KDA (potassium dihydrogen arsenate) in I-42d, tetragonal by hybrid DFT (HSE06) => total magnetic moment per atom 0.00 Bohr magnetons per atom
Co2Ni in Pnma, orthorhombic by DFT (r2SCAN) => largest atom-resolved magnetic moment 2.01 μ_B, magnetisation μ0M 1.59 T, abs((N_↑ − N_↓)/(N_↑ + N_↓)) at EF 68 %, lowest energy among non-FM spin configurations, referenced to FM 135 meV per magnetic atom